The (11-20) surface of YAgAl4Ge2 (R-3m) (8.4 Å film) was studied in PBEsol, where its near-Fermi-level density of states (DOS, window half-width ≈ 0.2 eV) equals 0.437 states/eV per atom.
Within r²SCAN, tetragonal InCuTiMg(110) (P4mm, no. 99) (6.4 Å film) is found to have a near-Fermi-level density of states (DOS, window half-width ≈ 0.2 eV) of 0.919 states/eV per atom.
trigonal Pd2IrMg6(0001) (P-3m1, no. 164) (8.5 Å film) was studied in optB86b-vdW (remark: doubtful), where its near-Fermi-level density of states (DOS, window half-width ≈ 0.2 eV) equals 0.413 states/eV per atom.
Within HSE06, the (100) surface plane of orthorhombic nickel disulfide (NiS2) (Pnnm, no. 58) (18.1 Å film) is found to have a near-Fermi-level density of states (DOS, window half-width ≈ 0.2 eV) of 0.489 states/eV per atom.